Calculated properties

crystal; symmetry; system; functional; remark; surface energy [J/m²]
CaFe₂O₄ (11-20) surface; R-3m; -; DFT (r2SCAN); -; 0.9
Co₃NiAlSi₃ (1 1 2) surface; P1; spin-paired calculation; DFT (r2SCAN); -; 2.3
Cs₁₀Rb₂TiPb₅Sn₃S₄ (0 1 -1) surface; P1; -; r²SCAN+rVV10; may be polar; 0.3
La₅GdTh₈Pu (0001) surface; P3m1; -; DFT (r2SCAN); -; 0.7
Nb₃VBe₄B₄ (30-31) surface; P-6m2; -; DFT (r2SCAN); -; 3.5
Ag₂FeSbC₂O₄F₁₂ (1 0 1) surface; Cm; -; r²SCAN+rVV10; -; 0.3
Fe₄Be₃Si (1 1 0) surface; I4/mcm; -; DFT (PBEsol); -; 2.7
CaAl2O4; P21/c; (100) surface; DFT (r2SCAN); -; 1.4
ZrRuSe (1 1 1) surface; F-43m; -; DFT (r2SCAN); -; 1.5
CoSi; P21/c; (102) surface, no spin; DFT (r2SCAN); -; 2.1
half-Heusler MgCuSb (1 1 0) surface; F-43m; -; DFT (r2SCAN); -; 0.8
K₁₆LiV₈Mn₇H₄₈ (0001) surface; P-3m1; -; r²SCAN+rVV10; -; 0.6
SbC₂N₂F₅ (0 0 1) surface; Cmcm; -; r²SCAN+rVV10; -; 0.1
K₈Ag₂MoS₈ (2 0 -1) surface; Cc; -; DFT (r2SCAN); perhaps lowered by a distortion; 0.2
layered α-LiAlO₂ (10-17) surface; -; -; DFT (r2SCAN); -; 1.2
ScZr₂NbFe₈ (02-21) surface; R3m; -; r²SCAN+rVV10; -; 2.7
NbMoFeRu₃ZnSn (2 0 1) surface; P4/nmm; -; DFT (PBEsol); -; 2.4
ZrTiVMn₃ (01-12) surface; P-3m1; -; DFT (r2SCAN); -; 2.2
Nb₆BiSb (2 1 0) surface; Pm-3; -; DFT (r2SCAN); -; 2.0
Lu2Ni9Al; Cmmm; (021) surface; DFT (r2SCAN); -; 2.1
LiIn₃ (1 0 3) surface; Pnma; -; DFT (r2SCAN); -; 0.5
ZrNbFe₄ (2 1 0) surface; F-43m; -; r²SCAN+rVV10; -; 2.9
Ra₂Ge (1 1 1) surface; Fm-3m; -; DFT (r2SCAN); -; 0.3
Ca₃LaCo₄N₄ (1 1 3) surface; P-42m; -; DFT (r2SCAN); -; 1.4
Li₂MnGaN₄ (1 1 2) surface; I-4; spin-paired calculation; DFT (r2SCAN); -; 1.1
PaOs₃B (10-11) surface; P6₃/mmc; -; DFT (r2SCAN); -; 2.5
Pt₈ReO₄(PO₄)(SO₄)₆ (1 0 0) surface; P-4; -; DFT (r2SCAN); -; 0.4
Co₃Si₅ (1 1 1) surface; C2/m; spin-paired calculation; DFT (r2SCAN); -; 1.6
Cu₂TaIr₃S₈ (1 0 1) surface; I-42m; -; DFT (r2SCAN); may be polar; 1.0
AlO(NO₃); P6₃/m; (10-10)-oriented surface; DFT (r2SCAN); -; 0.3
La₂MoO₆ (10-12) surface; P-3m1; -; DFT (r2SCAN); perhaps lowered by a distortion; 0.8
Ba₃La₂V₅O₁₅ (0 0 1) surface; P4/mmm; -; DFT (r2SCAN); -; 1.1